## BaSr3Sb3 (P213), 121Sb Mössbauer spectroscopy
r²SCAN+rVV10 results
isomer shift at Sb nuclei (InSb standard): 0.90 mm/s
eQV_zz(Sb): -2.08 mm/s
Sb-site Vzz: 4.75 ×10²¹ V/m²
electric field gradient asymmetry η at the antimony nucleus: 0.51

## Zr5InSb2 (I4/mcm), 121Sb Mössbauer spectrum
DFT (r2SCAN) results
isomer shift at Sb nuclei (InSb standard): 2.23 mm/s
eQV_zz(Sb): -5.44 mm/s
Sb-site Vzz: 12.4 ×10²¹ V/m²
electric field gradient asymmetry η at the antimony nucleus: 0.72

## CaYb2SbBr3 (P4/mmm), 121Sb Mössbauer spectroscopy
r²SCAN+rVV10 results
isomer shift at Sb nuclei (InSb standard): 1.87 mm/s
eQV_zz(Sb): 0.00 mm/s
Sb-site Vzz: -0.005 ×10²¹ V/m²
electric field gradient asymmetry η at the antimony nucleus: 0.00

## Mg2AlSbO6 (R3), 121Sb Mössbauer spectroscopy
DFT (r2SCAN) results
isomer shift at Sb nuclei (InSb standard): 8.25 mm/s
eQV_zz(Sb): -0.25 mm/s
Sb-site Vzz: 0.57 ×10²¹ V/m²
electric field gradient asymmetry η at the antimony nucleus: 0.00